First-principles data

According to r²SCAN+rVV10, a (0001) slab in vacuum with 7 cation layers cleaved from bulk wurtzite ZnO (space group P6_3mc) (2×2 cell (36 Å²), OH⁻ on the +P face and H⁺ on the −P face, 2 each, 1 Ca-for-Zn substitution(s) in the outermost cation layer at the −P surface) (remark: not checked against measurements) has a solution energy (taking up rock-salt CaO and giving off wurtzite ZnO) of 0.598 eV per Ca. At the one-shot HSE06 on r²SCAN+rVV10 orbitals and geometries level, an unsupported 6-cation-layer Hf0.5Zr0.5O2 (001) slab cleaved from the monoclinic P21/c phase (Hf and Zr alternating by plane, 2×1 in-plane cell, bare surfaces, substitutional Ca on Hf (1) and O vacancies (1) per 53 Å² cell, dopants in the outermost cation layer at the face with the lower undoped vacuum level) (remark: not checked against measurements) shows a solution energy (taking up rock-salt CaO and giving off monoclinic HfO2) of -0.818 eV per Ca.